First-principles data

According to r²SCAN, O bound to the Mo vacancy in cubic Mo3Al in Pm-3n (1 Al and 3 Mo around the oxygen atom) (remark: rough, from a coarse k-mesh) has a relaxation volume of -1.3 Å³.
At the r²SCAN level, the hydrogen interstitial in β-gallium sesquioxide (ground-state configuration along the migration path) (remark: not checked against measurements) shows a relaxation volume (charge +1, Fermi level at the valence band top) of 2.7 Å³ and a relaxation volume (charge +1, Fermi level at the conduction band bottom) of 9.9 Å³.
According to HSE06, boron on the silicon site adjacent to the fluorine interstitial in 4H-carborundum (lowest-energy configuration for each charge state) (remark: not checked against measurements) has a relaxation volume (charge 0) of 3.9 Å³, a slope of the formation energy with tensile biaxial strain in the (001) plane (charge 0) of 161 meV/%, a slope of the formation energy with tensile strain under uniaxial stress along [100] (charge 0, minimum over orientations) of 55 meV/% and a slope of the formation energy with tensile strain under uniaxial stress along [100] (charge 0, maximum over orientations) of 76 meV/%.
According to HSE06, technetium on the silicon site in alpha-quartz silicon(IV) oxide in P3221 (lowest-energy configuration for each charge state) (remark: the spin is unsure; not checked against measurements) has a relaxation volume (charge 0) of 12.6 Å³.
According to HSEsol, magnesium on the aluminum site adjacent to silicon on the aluminum site in aluminium nitride (AlN) (lowest-energy configuration for each charge state) (remark: not checked against measurements) has a relaxation volume (charge 0) of 1.0 Å³, a slope of the formation energy with tensile biaxial strain in the (001) plane (charge 0) of -33 meV/%, a slope of the formation energy with tensile strain under uniaxial stress along [100] (charge 0, minimum over orientations) of -21 meV/% and a slope of the formation energy with tensile strain under uniaxial stress along [100] (charge 0, maximum over orientations) of -7 meV/%.
At the r²SCAN level, the hydrogen interstitial adjacent to the hydrogen interstitial in c-boron nitride (lowest-energy configuration for each charge state) (remark: the pair may not be bound; not checked against measurements) shows a relaxation volume (charge +2, Fermi level at the valence band top) of 8.4 Å³, a relaxation volume (charge +2, Fermi level at the conduction band bottom) of 9.5 Å³, a slope of the formation energy with tensile biaxial strain in the (001) plane (charge +2, Fermi level at the valence band top, minimum over orientations) of -334 meV/%, a slope of the formation energy with tensile biaxial strain in the (001) plane (charge +2, Fermi level at the valence band top, maximum over orientations) of -302 meV/%, a slope of the formation energy with tensile strain under uniaxial stress along [110] (charge +2, Fermi level at the valence band top, minimum over orientations) of -236 meV/% and a slope of the formation energy with tensile strain under uniaxial stress along [110] (charge +2, Fermi level at the valence band top, maximum over orientations) of -68 meV/%.
At the DD-r2SCAN level, Cu on Ga's site in wurtzite GaN in P63mc (in its lowest form at each charge) (remark: not checked against measurements) shows a relaxation volume (charge -1, Fermi level at the valence band top) of 1.6 Å³, a relaxation volume (charge -1, Fermi level at the conduction band bottom) of -4.4 Å³, a slope of the formation energy with tensile biaxial strain in the (001) plane (charge -1, Fermi level at the valence band top) of -37 meV/% and a slope of the formation energy with tensile strain under uniaxial stress along [100] (charge -1, Fermi level at the valence band top) of -12 meV/%.
At the RPBE level, palladium on the nickel site in MnP-type nickel monosilicide (remark: not checked against measurements) shows a relaxation volume of 6.3 Å³, a slope of the formation energy with tensile biaxial strain in the (001) plane of -62 meV/% and a slope of the formation energy with tensile strain under uniaxial stress along [100] of -25 meV/%.
According to DD-r2SCAN, an oxygen interstitial adjacent to an oxygen interstitial in hexagonal lanthanum sesquioxide (lowest-energy configuration for each charge state) (remark: not checked against measurements) has a relaxation volume (charge -2, Fermi level at the valence band top) of 22.8 Å³, a relaxation volume (charge -2, Fermi level at the conduction band bottom) of 21.8 Å³, a slope of the formation energy with tensile biaxial strain in the (001) plane (charge -2, Fermi level at the valence band top) of -273 meV/%, a slope of the formation energy with tensile strain under uniaxial stress along [100] (charge -2, Fermi level at the valence band top, minimum over orientations) of -69 meV/% and a slope of the formation energy with tensile strain under uniaxial stress along [100] (charge -2, Fermi level at the valence band top, maximum over orientations) of -44 meV/%.
At the DD-r2SCAN level, the ruthenium interstitial in indium monophosphide (InP) (ground-state configuration along the migration path) (remark: a rival form or path lies close; the same calculation in r2SCAN missed its lab check) shows a relaxation volume (charge 0) of 12.0 Å³.
At the DD-r2SCAN level, nitrogen on the oxygen site in magnesium monoxide (MgO) (lowest-energy configuration for each charge state) (remark: not checked against measurements) shows a relaxation volume (charge 0) of 3.1 Å³.
At the r²SCAN level, chlorine on the silicon site in cubic osmium monosilicide (OsSi) in Pm-3m shows a relaxation volume (216-site supercell) of 4.7 Å³, a distance from the defect atom to the nearest Os atom of 2.63 Å and a Bader charge of the Cl defect atom of -0.49 e.
According to r²SCAN, a palladium-on-silicon antisite defect in orthorhombic palladium monosilicide (PdSi) in Pnma has a relaxation volume (96-site supercell) of 2.2 Å³ and a Bader charge of the antisite Pd atom of -0.41 e.
According to r²SCAN, interstitial He in diamond-cubic Ge in Fd-3m (in the lowest form on its migration path) (remark: this method missed its lab check) has a relaxation volume (charge 0) of 4.8 Å³.
According to r²SCAN, arsenic on a lattice site adjacent to the carbon interstitial in elemental silicon (Si) (lowest-energy configuration for each charge state) has a relaxation volume (charge +1, Fermi level at the valence band top) of 10.2 Å³, a relaxation volume (charge +1, Fermi level at the conduction band bottom) of 7.4 Å³, a slope of the formation energy with tensile biaxial strain in the (001) plane (charge +1, Fermi level at the valence band top, minimum over orientations) of -186 meV/%, a slope of the formation energy with tensile biaxial strain in the (001) plane (charge +1, Fermi level at the valence band top, maximum over orientations) of 102 meV/%, a slope of the formation energy with tensile strain under uniaxial stress along [110] (charge +1, Fermi level at the valence band top, minimum over orientations) of -96 meV/% and a slope of the formation energy with tensile strain under uniaxial stress along [110] (charge +1, Fermi level at the valence band top, maximum over orientations) of 98 meV/%.
According to r2SCAN (VASP), nickel on an aluminum site at a coherent twin boundary (CTB) on (111) in cubic aluminium (Al) in Fm-3m has a relaxation volume (far from the fault) of -8.7 Å³.